| crystal | space group | system | method | remark | ionization potential [eV] |
|---|---|---|---|---|---|
| Pb5Sn2S7(010) surface | P-1, #2 | 13.0 Å film | r2SCAN | - | 4.44 |
| InAt3 | C2/m, #12 | 2D form, 2 layers | HSE06+D3 | - | 6.36 |
| Cs2TlSb | Imm2 | (010) surface, 9.4 Å film | TASK | - | 1.25 |
| In2Al3P2As3(100) surface | C2, #5 | 9.1 Å film | PBEsol | - | 4.71 |
| magnesium metasilicate post-perovskite(110) surface | Cmcm, #63 | 7.7 Å film | r2SCAN | - | 6.24 |
| Ge2O3 | R-3, #148 | 2D form, 2 layers | HSE06 | - | 6.29 |
| VOBr2 (vanadium(IV) oxybromide) | Immm, #71 | 2D form, 2 layers | TM | - | 6.28 |
| MgVO3 | Cmcm | (110) surface, 9.3 Å film | PBEsol | - | 3.90 |
| diindium pentatelluride(II) | - | 2D form, 3 layers | MS-PBEl | - | 5.00 |
| AgZnVO4 | I-4 | (100) surface, 12.6 Å film | LDA | - | 7.24 |
| BaLaCuS3(010) surface | P2_1/m, #11 | 6.1 Å film | HSE12s | - | 4.61 |
| CaMgGe(100) surface | P4/nmm, #129 | 13.1 Å film | PBEsol | - | 3.25 |
| ScSH(11-20) surface | P-6m2, #187 | 5.2 Å film | PBEsol | - | 4.56 |
| ZnInAsSe(11-20) surface | R3m, #160 | 16.7 Å film | r2SCAN+SOC | - | 5.33 |
| InAl4P4As(010) surface | Imm2, #44 | 7.9 Å film | r2SCAN+D4 | - | 5.31 |
| CdZn3S2Te2(11-20) surface | P3m1, #156 | 8.3 Å film | HSE06 | - | 6.02 |
| ordered InSe0.5S0.5(110) surface | Pmn2_1, #31 | 7.6 Å film | revTPSS | - | 5.63 |
| Bi2Ge2O7(110) surface | C2/m, #12 | 11.3 Å film | r2SCAN+D3(BJ) | - | 6.37 |
| CuAsO4 | I41md | (110) surface, 9.0 Å film | rSCAN | - | 7.89 |
| Mo3S5Te | - | I substituting for S (site 3 of 5) in a sheet, 1 in 15 | r2SCAN+D3(BJ) | doubtful | 4.20 |
| NaLiBe2P2 | P-3m1 | (11-20) surface, 7.3 Å film | HSEsol | - | 5.06 |
| NaBaHgBi(110) surface | F-43m, #216 | 5.7 Å film | HSE06 | - | 3.45 |
| SbSe2 | C2/m | sheet, 4 layers | rVV10 | - | 4.96 |
| CdBr2 (cadmium dibromide) | P6_3mc, #186 | 2D form, 2 layers | HSE12s | - | 8.21 |
| ScSbO4 | P21/c | (001) surface, 5.3 Å film | PBEsol | - | 6.95 |
| Cs2TlVSe4 | I-42m | (001) surface, 11.5 Å film | r2SCAN | - | 5.03 |
| WSSe | - | 2D form | PBEsol | - | 5.39 |
| FrNaH2 | P4/nmm | (100) surface, 13.5 Å film | MS-PBEl | - | 3.73 |
| WN2 | P6422 | (10-11) surface, 7.9 Å film | PBEsol | - | 5.55 |
| MgY2Te4(010) surface | C2/m, #12 | 6.4 Å film | HSE06 | - | 5.55 |
| CdZn2Te3 | Imm2 | (010) surface, 19.7 Å film | PBEsol | - | 5.15 |
| Cs2TiBr5I(100) surface | I4mm, #107 | 3.8 Å film | LDA | - | 6.11 |